First-principles data

* Y4C5 in Pbam, r2SCAN structure, axes c < a < b: r2SCAN + SOC + Boltzmann transport with a constant mean free path (remark: the same calculation in r2SCAN missed its lab check) ordinary Hall coefficient R0 at 295 K in a weak field parallel to a (negative for electron-like carriers) -2.31 ×10⁻¹⁰ m³/C, ordinary RH at 295 K (H ∥ b, low-field limit, negative if electron-like) -3.98 ×10⁻¹⁰ m³/C, low-field ordinary RH (295 K, H ∥ c) 10.9 ×10⁻¹⁰ m³/C, directional mean of the ordinary Hall coefficient for ωcτ ≪ 1 at 295 K (RH < 0 for electrons) 1.54 ×10⁻¹⁰ m³/C
* cubic LiIrAl2 in Fm-3m, no. 225, r²SCAN geometry: PBEsol + Boltzmann transport with a constant mean free path (remark: the same calculation in r2SCAN missed its lab check) ordinary Hall coefficient for ωcτ ≪ 1 at 295 K (RH < 0 for electrons) 0.429 ×10⁻¹⁰ m³/C
* Al2NiSc in Cmcm, axes a < c < b: r2SCAN + Boltzmann transport with electron-phonon scattering (remark: this method missed its lab check on Hall coefficients for a constant mean free path; so anisotropic that a polycrystal's value can lie far from the mean) ordinary Hall coefficient R0 at 295 K in a weak field parallel to a (negative for electron-like carriers) -0.103 ×10⁻¹⁰ m³/C, ordinary RH at 295 K (H ∥ b, low-field limit, negative if electron-like) 2.39 ×10⁻¹⁰ m³/C, low-field ordinary RH (295 K, H ∥ c) 2.33 ×10⁻¹⁰ m³/C, directional mean of the ordinary Hall coefficient for ωcτ ≪ 1 at 295 K (RH < 0 for electrons) 1.54 ×10⁻¹⁰ m³/C, phonon-limited μH at 295 K (from directional averages) 9.1 cm² V⁻¹ s⁻¹
* hexagonal LaMg4Cu in P-62m, no. 189, r²SCAN geometry: r2SCAN + SOC + Boltzmann transport with a constant mean free path (remark: the same calculation in r2SCAN missed its lab check; so anisotropic that a polycrystal's value can lie far from the mean) ordinary Hall coefficient R0 at 295 K in a weak field parallel to a (negative for electron-like carriers) 1.54 ×10⁻¹⁰ m³/C, low-field ordinary RH (295 K, H ∥ c) 8.33 ×10⁻¹⁰ m³/C, directional mean of the ordinary Hall coefficient for ωcτ ≪ 1 at 295 K (RH < 0 for electrons) 3.80 ×10⁻¹⁰ m³/C
* Heusler ScNi2Sn in Fm-3m: RPBE + Boltzmann transport with electron-phonon scattering (remark: the same calculation in r2SCAN missed its lab check on Hall coefficients for a constant mean free path) ordinary Hall coefficient for ωcτ ≪ 1 at 295 K (RH < 0 for electrons) 5.72 ×10⁻¹⁰ m³/C, μ_Hall (T = 295 K, e-ph scattering only) 13 cm² V⁻¹ s⁻¹
* orthorhombic BaNi2P4 in Immm, no. 71, r²SCAN geometry, a < b < c setting: r2SCAN + SOC + Boltzmann transport with a constant relaxation time (remark: the same calculation in r2SCAN missed its lab check on Hall coefficients for a constant mean free path) ordinary Hall coefficient R0 at 295 K in a weak field parallel to a (negative for electron-like carriers) 2.63 ×10⁻¹⁰ m³/C, ordinary RH at 295 K (H ∥ b, low-field limit, negative if electron-like) 6.26 ×10⁻¹⁰ m³/C, low-field ordinary RH (295 K, H ∥ c) 1.96 ×10⁻¹⁰ m³/C, directional mean of the ordinary Hall coefficient for ωcτ ≪ 1 at 295 K (RH < 0 for electrons) 3.62 ×10⁻¹⁰ m³/C
* La5Ni6In11 in Cmmm, r2SCAN structure, axes c < a < b: HSE06 + Boltzmann transport with a constant relaxation time (remark: the same calculation in r2SCAN missed its lab check on Hall coefficients for a constant mean free path; so anisotropic that a polycrystal's value can lie far from the mean) ordinary Hall coefficient R0 at 295 K in a weak field parallel to a (negative for electron-like carriers) -1.08 ×10⁻¹⁰ m³/C, ordinary RH at 295 K (H ∥ b, low-field limit, negative if electron-like) 16.7 ×10⁻¹⁰ m³/C, low-field ordinary RH (295 K, H ∥ c) -12.0 ×10⁻¹⁰ m³/C, directional mean of the ordinary Hall coefficient for ωcτ ≪ 1 at 295 K (RH < 0 for electrons) 1.21 ×10⁻¹⁰ m³/C
* La2Cu2In in P4/mbm, r2SCAN structure: LAK + Boltzmann transport with a constant mean free path (remark: the same calculation in r2SCAN missed its lab check; the mean Hall coefficient's sign depends on the scattering that is assumed) ordinary Hall coefficient R0 at 295 K in a weak field parallel to a (negative for electron-like carriers) 0.220 ×10⁻¹⁰ m³/C, low-field ordinary RH (295 K, H ∥ c) 2.70 ×10⁻¹⁰ m³/C, directional mean of the ordinary Hall coefficient for ωcτ ≪ 1 at 295 K (RH < 0 for electrons) 1.05 ×10⁻¹⁰ m³/C